Simulation summary

Ni2Ge3O8 in R-3m
functional: r2SCAN+U
ΔEf: -1.64 eV atom⁻¹

antiperovskite MgCo3C in Pm-3m
functional: GGA-PBEsol
cell volume per atom: 10.4 Å^3/atom

NbFeB2 in Amm2
functional: GGA-PBEsol
cell volume per atom: 9.7 Å^3/atom

ZnHfMoO6 in I41/amd
functional: r²SCAN
total magnetic moment per atom: 0.00 μ_B/atom

2H-niobium disulphide
functional: r2SCAN+rVV10
total magnetic moment per atom: 0.00 μ_B/atom

Sr5ZnP4 in Pmmn, NM calculation
functional: r²SCAN
ρ: 3.72 g/cm^3
E_coh: 3.54 eV atom⁻¹

V3In2Sn5 in Amm2
functional: r²SCAN
cell volume per atom: 22.6 Å^3/atom

niobium dioxide (NbO2) in P-4
functional: GGA-PBEsol
total magnetic moment per atom: 0.00 μ_B/atom

Ga2SiO5 in P21/c
functional: r²SCAN
ΔEf: -2.37 eV atom⁻¹

Sc2TiSnO6 in P-3c1
functional: r2SCAN+rVV10
ΔEf: -3.23 eV atom⁻¹

Rh2GeS5 in P-1
functional: r2SCAN+rVV10
ΔEf: -0.49 eV atom⁻¹

BaSrGa2Se5 in P-1
functional: r²SCAN
calculated lowest direct bandgap: 2.89 eV

TiMn2Rh in P4/mmm
functional: r²SCAN
remark: the magnetic order is undecided
maximum local magnetic moment: 3.93 μ_B
volume magnetization μ0M: 0.46 T
absolute DOS spin polarization at EF: 35 %
magnetic energy difference ΔE = E_other − EFM (lowest-energy other order): -163 meV per magnetic atom

BiCu3Fe4O12 in R-3
functional: r²SCAN
total magnetic moment per atom: 0.70 μ_B/atom

C40 vanadium disilicide in P6222, (10-11) face
functional: r²SCAN
workfunction: 4.72 eV
observed: VSi2 (P6222): work function 3.2 eV (298 K)

W2Ge in P4/mmm
functional: r²SCAN
ρ: 15.79 g/cm^3
formation energy with respect to competing phases: 90 meV per atom
E_coh: 6.51 eV atom⁻¹
total DOS at the Fermi energy: 0.31 per eV per atom

Cs10Rb2TiPb5Sn3S4 in P1
functional: r2SCAN+rVV10
cell volume per atom: 43.6 Å^3/atom

MgMnTa2Se6 in R3
functional: r2SCAN+rVV10
ρ: 6.89 g/cm^3
formation energy with respect to competing phases: 154 meV per atom
E_coh: 4.71 eV atom⁻¹

Li3In3Sn5 in P-43m
functional: HSEsol
ρ: 5.51 g/cm^3
formation energy with respect to competing phases: 12 meV per atom

Fe6ZnAlC2 in R-3m
functional: r²SCAN
frequency of the highest optical mode at q = 0 neglecting LO–TO splitting: 729 cm⁻¹

corundum-type Ti2O3 in R-3c
functional: HSE
maximum local magnetic moment: 0.59 μ_B
volume magnetization μ0M: 0.00 T

Cr2OCl4 in C2/m
functional: r2SCAN+U+rVV10
total magnetic moment per atom: 0.00 μ_B/atom

SrRh5Ge3 in Pnma, no spin
functional: r²SCAN
ρ: 9.26 g/cm^3
E_coh: 5.18 eV atom⁻¹
total DOS at the Fermi energy: 0.394 per eV per atom

Mn3Ge in Pm-3n, (111) face
functional: r²SCAN
surface energy: 1.24 J m⁻²

Cd2AsSe4F in P1
functional: r2SCAN+rVV10
calculated energy band gap: 1.29 eV

Cu2OsTaO6 in R-3
functional: r2SCAN+U
maximum local magnetic moment: 1.19 μ_B
volume magnetization μ0M: 0.00 T
absolute DOS spin polarization at EF: 0.00 %
magnetic energy difference ΔE = E_other − EFM (lowest-energy other order): -103.7 meV per magnetic atom

NiAu4S3 in C2/m
functional: r²SCAN
cell volume per atom: 25.2 Å^3/atom

Sr2FeRuO6 in P1, (11-1) face
functional: r²SCAN
remark: may be polar
surface energy: 1.26 J m⁻²

vanadium dihydride (VH2) in I4/mmm
functional: r²SCAN
bulk elastic modulus: 124 GPa

Y3ThSbO5 in Imm2
functional: HSE
remark: without spin-orbit coupling
calculated energy band gap: 0.21 eV

GaTi2TaO8 in P2/m, pair: Ta Ti
functional: PET-MAD, in a cluster expansion on structures that the potential relaxed and DFT didn't
proportion of antisites at 1000 K predicted by a cluster expansion of machine learning interatomic potential energies: 63.6 %
chemical ordering energy from a cluster expansion fitted to a machine-learning potential: -4 meV per atom

Sc3CrC2N2 in P63/mmc, double counting: fixed, bands: r2scan, kelvin: 600
functional: r2SCAN+DMFT at 600 K with a fixed double counting
proportion of states on the magnetic ions at the poorer edge of the DMFT band gap, defined as 0 if the gap is absent or set by a broad band: 0.00 %